{"compound": "lanthanum niobium silicide LaNbSi₃", "space_group": "P6₃/mmc", "system": "Sr incorporated on the La sublattice, site fraction 1/6", "method": "hybrid DFT (HSE06)", "substitution energy [eV]": 1.52}
{"compound": "orthorhombic perovskite zinc metagermanate", "system": "Pt incorporated on the Ge sublattice, site fraction 1/8", "method": "PET-OMAD-S+D3(BJ) (machine-learned potential)", "substitution energy [eV]": 4.11}
{"compound": "Ge₆SSe₃Te₂", "space_group": "P1", "system": "As incorporated on the Te sublattice (site 2 of 2), site fraction 1/8", "method": "hybrid DFT (HSE06)", "remark": "doubtful: the cell isn't fully relaxed", "substitution energy [eV]": 0.46}
{"compound": "ordered Sn₀.₅Ge₀.₁₂₅Si₀.₃₇₅", "space_group": "Amm2", "system": "Al incorporated on the Ge sublattice, site fraction 1/4", "method": "r2SCAN+rVV10", "substitution energy [eV]": 0.55}
{"compound": "intermetallic Sc₃In₅", "space_group": "Cmmm", "system": "Ga incorporated on the In sublattice (site 3 of 3), site fraction 1/20", "method": "SevenNet-l3i5 (machine-learned potential)", "substitution energy [eV]": -0.14}
{"compound": "strontium orthogermanate (Sr₂GeO₄)", "space_group": "P2₁/c", "system": "Sn incorporated on the Ge sublattice, site fraction 1/4", "method": "DFT (PBEsol)", "substitution energy [eV]": 1.73}
{"compound": "SnWS₂Te₂", "space_group": "Cm", "system": "As incorporated on the Te sublattice (9-fold site), site fraction 1/12", "method": "r2SCAN+rVV10+SOC", "remark": "doubtful: it includes the strain energy of another functional's geometry", "substitution energy [eV]": 0.11}
{"compound": "ordered In₀.₅Ga₀.₅P₀.₅As₀.₅", "space_group": "P222₁", "system": "Sb incorporated on the As sublattice, site fraction 1/8", "method": "vdW-DF-C09", "remark": "doubtful: it includes the strain energy of another functional's geometry", "substitution energy [eV]": 0.58}
{"compound": "lanthanum yttrium oxide (LaYO₃)", "space_group": "P-6m2", "system": "Ba incorporated on the La sublattice, site fraction 1/6", "method": "r2SCAN+SOC", "substitution energy [eV]": 4.40}
{"compound": "strontium zinc arsenide Sr₂Zn₂As₃", "space_group": "C2/m", "system": "Cd incorporated on the Zn sublattice (site 1 of 2), site fraction 1/12", "method": "DFT (r2SCAN)", "substitution energy [eV]": 0.17}
{"compound": "RuAl6", "space_group": "Cmcm", "system": "Co substituting for Ru, 1 in 4", "method": "SCAN+rVV10", "remark": "doubtful: it includes the strain energy of another functional's geometry", "substitution energy [eV]": 1.32}
{"compound": "α-FeMoO4", "space_group": "C2/m", "system": "Co substituting for Fe (site 1 of 2), 1 in 4", "method": "DFT (r2SCAN)", "substitution energy [eV]": 0.45}
{"compound": "ordered Cd₀.₆Hg₀.₂Zn₀.₂S", "space_group": "P1", "system": "Ga incorporated on the Cd sublattice (site 1 of 3), site fraction 1/9", "method": "TM", "remark": "doubtful: it includes the strain energy of another functional's geometry", "substitution energy [eV]": 0.49}
{"compound": "lithium oxide (Li₂O)", "space_group": "P4₂/mnm", "system": "S incorporated on the O sublattice, site fraction 1/8", "method": "DFT-LDA", "substitution energy [eV]": 2.90}
{"compound": "Y6PtTe3S2", "space_group": "C2/m", "system": "Br substituting for Te (site 1 of 2), 1 in 12", "method": "hybrid DFT (HSE06)", "substitution energy [eV]": 0.55}
{"compound": "tantalum disilicide (TaSi₂)", "space_group": "P3₁12", "system": "Fe incorporated on the Ta sublattice, site fraction 1/9", "method": "hybrid DFT (HSE06)", "substitution energy [eV]": 3.34}
{"compound": "magnesium bismuth telluride MgBi₂Te₄", "system": "Pb incorporated on the Bi sublattice in a sheet, site fraction 1/8", "method": "r2SCAN+rVV10", "remark": "doubtful: it includes the strain energy of another functional's geometry", "substitution energy [eV]": 0.26}
{"compound": "intermetallic RuAl₂", "space_group": "I4/mmm", "system": "Ag incorporated on the Al sublattice, site fraction 1/18", "method": "DFT (PBEsol)", "remark": "doubtful", "substitution energy [eV]": 1.83}
{"compound": "Zn2TiO4", "space_group": "P4322", "system": "Te substituting for Zn (6-fold site), 1 in 8", "method": "DFT (PBEsol)", "substitution energy [eV]": 4.85}
{"compound": "rubidium iron selenide RbFeSe₂", "space_group": "C2/c", "system": "As incorporated on the Se sublattice, site fraction 1/16", "method": "hybrid DFT (HSE06)", "substitution energy [eV]": 2.05}
{"compound": "Cs₂TeI₄", "space_group": "I4/mmm", "system": "Sb incorporated on the Te sublattice, site fraction 1/4", "method": "DFT (PBEsol)", "substitution energy [eV]": 0.16}
{"compound": "stannite SnHgCu₂Te₄", "system": "Pb incorporated on the Sn sublattice, site fraction 1/4", "method": "MACE-MPA-0 (machine-learned potential)", "substitution energy [eV]": 0.42}
{"compound": "intermetallic Mn₂ZnGa", "space_group": "P4/mmm", "system": "Al incorporated on the Ga sublattice, site fraction 1/8", "method": "PET-OMat-S (machine-learned potential)", "substitution energy [eV]": -0.17}
{"compound": "intermetallic Ni₂Ag₂In₅Bi", "space_group": "P3m1", "system": "Pb incorporated on the In sublattice (6-fold site), site fraction 1/15", "method": "DFT (r2SCAN)", "substitution energy [eV]": 0.56}
{"compound": "intermetallic CaZn", "space_group": "R-3m", "system": "Ni incorporated on the Zn sublattice, site fraction 1/14", "method": "hybrid DFT (HSE06)", "substitution energy [eV]": 0.25}
{"compound": "Ga2Al", "space_group": "P4/mmm", "system": "In substituting for Ga, 1 in 36", "method": "MACE-MPA-0 (machine-learned potential)", "substitution energy [eV]": 0.26}
{"compound": "A15 Nb3Si", "space_group": "Pm-3n", "system": "Ta substituting for Nb, 1 in 24", "method": "DFT (r2SCAN)", "substitution energy [eV]": 0.15}
{"compound": "GaIn₅P₄Sb₂", "space_group": "Pm", "system": "Sn incorporated on the In sublattice (site 1 of 5), site fraction 1/10", "method": "DFT (PBEsol)", "remark": "doubtful", "substitution energy [eV]": 0.79}
{"compound": "MoSi2-type AlAu₂", "system": "As incorporated on the Al sublattice, site fraction 1/9", "method": "r2SCAN+rVV10", "substitution energy [eV]": 1.94}
{"compound": "ordered HfS₁.₂Te₀.₈", "space_group": "P3m1", "system": "Se incorporated on the S sublattice (site 2 of 6), site fraction 1/18", "method": "r2SCAN+D3(BJ)", "substitution energy [eV]": 0.43}
{"compound": "Hf3Nb4C2N5", "space_group": "P1", "system": "P substituting for N (site 3 of 5), 1 in 10", "method": "r2SCAN+rVV10", "substitution energy [eV]": 3.38}
{"compound": "palladium bismuth sulfide Pd₃Bi₂S₂", "space_group": "I2₁3", "system": "Sn incorporated on the Bi sublattice, site fraction 1/8", "method": "DFT (r2SCAN)", "substitution energy [eV]": -0.16}